compound  case  method  remark  ¹⁷O NMR quadrupolar coupling parameter C_Q [MHz]
amorphous InGaZnO₄ quenched at 270 K/ps  O atom (bonded to 3 In; 3.84 Å from the defect) at interstitial H (charge +1; as a hydroxyl; nearest metals Ga at 2.3 Å, In at 2.5 Å, Ga at 2.5 Å, Zn at 2.6 Å and Ga at 2.7 Å)  HSE06 on r²SCAN geometries  such values missed their lab check; a learned potential made the glass  4.74